DFT results

r2SCAN meta-GGA run on monoclinic B3O8SiY (space group No. 14) (remark: with a line 89% as strong at 853 cm⁻¹) finished: wavenumber of the most intense infrared band in the 770–1250 cm⁻¹ region = 968 cm-1